Simulation summary

Task: estimate the r²SCAN+rVV10//rev-vdW-DF2 result for the reaction Si2H6* → 2 SiH3* on Si-terminated tetragonal MoSi2(112) precovered with 16.9 Si per nm² (in-plane cell area 1.24 nm²) (remark: not checked against measurements; the surface itself rearranges; the layer rearranges into a lower form than its reference; the layer has a lower arrangement that the search missed).
Answer: Δ_rE for separately adsorbed species -1.66 eV

Q: What does rev-vdW-DF2 give for the reaction Al(CH3CH(CH2)CH3)(CH3CH(CH3)O)* → Al(CH3CH(CH3)O)* + CH3CH(CH2)CH3* on Al-terminated Al3Ti(110) (remark: this method puts whole depositions too far uphill)?
A: The Δ_rE for separately adsorbed species is 0.99 eV.

Q: What does optB88-vdW//r²SCAN+rVV10 give for the reaction HfCp2Cl2 → Hf(C5H5)2Cl* + Cl* (HfCp2Cl2 = dichlorobis(cyclopentadienyl)hafnium) at a full inhibitor layer of (dimethylamino)trimethylsilane (bound by SiMe3(NMe2) → SiC5H14N* + ½ H2; 1.9 per nm²), less one molecule per cell, on bare (0001) face of ruthenium (A = 1.57 nm² per cell) (remark: not checked against measurements)?
A: The reaction energy to the adsorbed products, relative to the separated reactants is -1.55 eV.

Task: estimate the r²SCAN on r²SCAN+rVV10 geometries result for the reaction Si-N + CH3OH → Si-OCH3 + H-N of one molecule with one Si-N bond in amorphous SiN:H network in which H makes up 20% of the atoms (Si44N62H26 cell) (minimum over the sampled bonds of this type) (remark: the same calculation in r2SCAN+rVV10 missed its lab check on reaction energies; the glass is a bond-switching model; includes a lasting rearrangement of the glass).
Answer: energy of reaction from the separated gas molecule and glass, negative when energetically favored -0.87 eV

Task: estimate the r²SCAN+rVV10 result for the reaction [C2H3O2]* + Ta(NMe2)5 → NMe2* + [C2H3O2]Ta(NMe2)4 (Ta(NMe2)5 = pentakis(dimethylamido)tantalum) at a full inhibitor layer of acetic acid (bound by AcOH + OH* → C2H3O2* + H2O; 3.4 per nm²) on OH-terminated amorphous SiO2 (4.1 OH nm⁻²) (A = 1.45 nm² per cell) (remark: not checked against measurements; one patch of a glass that a learned potential made; the slab has a lower form).
Answer: reaction energy to the adsorbed products, relative to the separated reactants -1.60 eV and reaction energy from the separated reactants to the separated products -0.82 eV

Q: What does rev-vdW-DF2 give for the reaction SiH2N(C(CH3)(NCH3))(CH3)* → Me-amd* + SiH2* on Sc/Si-terminated ScSi(010) (axes c < a < b) (Me-amd: N,N'-dimethylacetamidinate) (remark: not checked against measurements; the program warned about an electronic state)?
A: The Δ_rE for separately adsorbed species is -0.89 eV.

Task: estimate the r²SCAN+rVV10 result for the etch step *OH + *OH → *O + H2O(g) (H2O forming from OH and a neighbouring OH; once the site has reacted with 2 HF) on bare anatase TiO2(101) surface (surface area of 1.16 nm² per cell) (remark: not checked against measurements; the initial surface may have a lower form).
Answer: net reaction energy after product desorption 1.17 eV and reaction energy with the adsorbed products as the final state 0.36 eV

Task: estimate the RPBE//rev-vdW-DF2 result for the loss of one Cl atom from adsorbed SiClCH3 to the Cu(111) surface, leaving SiCH3* and Cl* (remark: not checked against measurements).
Answer: Δ_rE for separately adsorbed species 0.11 eV